| Formula | Space group | System | lab value | Theory | Result |
|---|---|---|---|---|---|
| In4B2As3Sb3 | C2 | - | - | MACE-MPA-0 (machine-learned potential) | bulk modulus 53 GPa |
| BaSb2O6 | P-31m | under biaxial strain of +2.4% in the (0001) plane | - | r2SCAN | energy relative to the unstrained cell 14.88 meV/atom; mean in-plane stress, positive in tension 6.160 GPa |
| Pb2NbSnS6 | P4/mmm | - | - | PBE | density 5.520 g/cm³; mean distance to the nearest neighbour 2.614 Å; lattice constant a 4.909 Å; lattice constant c 10.22 Å; mean distance from the S site to its 2 nearest neighbours 2.488 Å |
| face-centered cubic Ti | - | - | Ti (P63/mmc): shear modulus = 45 GPa (298 K, annealed), Poisson's ratio = 0.345 (polycrystal), longitudinal speed of sound = 6100 m/s (typical value); Ti (hcp, P63/mmc): Young's modulus = 116 GPa (293 K); Ti (phase not stated): transverse speed of sound = 3125 m/s (polycrystal, 293 K, isotropic, unbounded solid) | GFN1-xTB (tight binding) | shear modulus (Hill average) 60.69 GPa; Young's modulus (Hill average) 160.7 GPa; energy relative to the hcp structure -11.40 meV/atom; Poisson's ratio (Hill average) 0.324; longitudinal speed of sound in a polycrystal 7.332 km/s; transverse speed of sound in a polycrystal 3.745 km/s |
| Ni3Co3Fe2 | P-4m2 | under biaxial strain of -0.5% in the (001) plane | - | PET-OMat-S (machine-learned potential) | energy relative to the unstrained cell 0.323 meV/atom; mean in-plane stress, positive in tension -0.956 GPa |
| La2NiZnS6 | R-3 | +3% biaxial strain in the (0001) plane | - | PBE | volume 20.5 Å³/atom |
| Bi2Mg2Ca | P-3m1 | - | - | PET-OMat-S (machine-learned potential) | shear modulus (Hill average) 20.26 GPa; Young's modulus (Hill average) 50.81 GPa; elastic constant C11 64.54 GPa; elastic constant C12 24.25 GPa; elastic constant C13 19.71 GPa; elastic constant C33 55.27 GPa |
| AlGaPAs | I212121 | - | - | GFN1-xTB (tight binding) | volume 22.2 Å³/atom |